Computed values

formula	symmetry	system	functional	volume per atom [Å3/atom]
Ga$_{4}$InSb$_{3}$Te$_{3}$	Pmm2, orthorhombic	-	PET-OMat-S (machine-learned potential)	33
In4AlN5	Imm2	+1.2% uniaxial strain along [010]	DFT (PBEsol)	14
AlNSc$_{2}$	P6$_{3}$/mmc, hexagonal	-	optB86b-vdW	16
SiZr$_{5}$	R32, rhombohedral	-	hybrid DFT (HSE06)	21